DFT results

compound	symmetry	system	functional	remark	maximum zone-center phonon frequency (no LO-TO splitting) [cm⁻¹]
Zn₃Mg₃Se₄Te₂	P3m1, trigonal	-	PET-OMat-S (machine-learned potential)	without LO-TO splitting	295
ordered Sn₀.₅Ge₀.₅S₂	I-4, tetragonal	+1.5% biaxial strain in the (100) plane	r²SCAN	without LO-TO splitting	389